Calculated properties

Calculations on the polar o-phase of HfO$_2$ (space group Pca2_1) doped with Mo at 12.5% of cation sites and charge-balanced by vacancies on 6.25% of cation sites (zero external stress, single Hf$_{26}$Mo$_4$O$_{64}$ SQS cell, concerted ferroelectric switching via tetragonal geometry) with r²SCAN+rVV10 (remark: the tetragonal structure is distorted) yield a V‡ per cation site of 33.23 Å^3 and a theoretical E$_g$ (at the transition state) of 2.09 eV.
With ωB97X-D3(BJ), we obtain for gaseous Nb(NtBu)(OH)2 (name: (tert-butylimido)dihydroxoniobium) a Hirshfeld partial charge on niobium of 0.75 e, a NtBu Hirshfeld charge of -0.30 e, a q$_{Hirshfeld}$ per OH ligand of -0.23 e, a Hirshfeld spin density on Nb of 0.98, a Hirshfeld spin population on the NtBu ligand of 0.00 and a Hirshfeld spin population per hydroxo ligand of 0.01.
Calculations on a neutral Li atom interacting with a neutral Cu atom in vacuum (Cu → Li (at rest), vs. E$_{lab}$, classical scattering on the repulsive part of V(r), lowest state found) with scalar-relativistic r²SCAN (remark: not checked against measurements) yield a nuclear stopping cross-section S$_n$(E) at E = 1016 eV of 267 eV Å², a nuclear stopping cross-section S$_n$(E) at E = 3047 eV of 408 eV Å², a nuclear stopping cross-section S$_n$(E) at E = 10156 eV of 553 eV Å² and a nuclear stopping cross-section S$_n$(E) at E = 30469 eV of 643 eV Å².
Calculations on gaseous Cu(nacnac)(PH3) (name: (N,N'-dimethyl-2,4-pentanediiminato)(phosphine)copper) with r²SCAN-D4//ωB97X-D3(BJ) (remark: not checked against measurements) yield a vertical ionization potential of 6.32 eV and an adiabatic ionization energy (AIE) of 6.27 eV.
With harmonic transition-state theory on r²SCAN+rVV10//rev-vdW-DF2, we obtain for Ti(HF)NF$_2$(a) → TiNF$_2$(a) + HF(a), TiN(100), N/Ti termination (remark: the same calculation in rev-vdW-DF2 missed its lab check on barriers; a bond is so stretched that an adsorbate may be little more than its pieces; freeing the products takes more than this barrier; a reactant or product has no intact minimum) a log10 of the forward rate constant in s⁻¹ at 200 °C of 10.2, a log10 of the forward rate constant in s⁻¹ at 300 °C of 10.7 and a log10 of the forward rate constant in s⁻¹ at 400 °C of 11.1.
Calculations on the Al$_{\mathrm{Si}}$-B$_{\mathrm{Si}}$ associate in 4H-SiC (4H polytype, charge -1, Cs symmetry, local vibrational mode: the highest of 3) with r2SCAN (remark: may lie within the host's longitudinal optical band) yield a ¹¹B→¹⁰B isotope shift of the harmonic frequency for the defect's B atom of 20.0 cm^-1.
With HSE06-D3(BJ)//r²SCAN+rVV10 with a ωB97M-V cluster correction, we obtain for the reaction H(g) + Cl* → HCl(g) (abstraction by a radical) at a surface Ge atom on Cl-terminated Ge(110) (1.36 nm² supercell) (remark: not checked against measurements; includes the strain of a crowded layer) an adsorption energy prior to reaction, negative for binding of 0.03 eV.
With r2SCAN, we obtain for an O atom (bonded to 1 In and 2 Ga; 3.96 Å from the defect) at an O vacancy (charge +2; the missing O was bonded to 1 In, 1 Ga and 1 Zn; nearest metals Zn at 2.0 Å, In at 2.3 Å, Ga at 2.9 Å, Zn at 3.2 Å and Ga at 3.3 Å) in amorphous InGaZnO4 of low density (4.75 g/cm³) (remark: not checked against measurements; a learned potential made the glass; without the cell's charged background, about 0.2 eV higher per unit of positive charge; with the core hole its sign may differ) an O 1s binding energy shift without final-state effects, relative to the O average in the defect-free film of 0.24 eV and an initial-state oxygen 1s core-electron binding energy minus that of the same atom without the defect of -0.04 eV.